At the PBE level, InGa2P3 (Cm, No. 8) shows a mean distance between the phosphorus site and the 4 closest atoms of 2.452 Å.
At the PBE level, InGa2AlP4 (Pm, No. 6) shows a mean distance between the phosphorus site and the 4 closest atoms of 2.435 Å.
According to PBEsol, In2Ga2P3Sb (Pm, No. 6) has a mean distance between the phosphorus site and the 4 closest atoms of 2.463 Å.
According to r²SCAN, In4Al2P5Sb (Cm, No. 8) has a mean distance between the phosphorus site and the 4 closest atoms of 2.516 Å.
According to PBEsol, InGaAsP (Cm, No. 8) has a mean distance between the phosphorus site and the 4 closest atoms of 2.466 Å.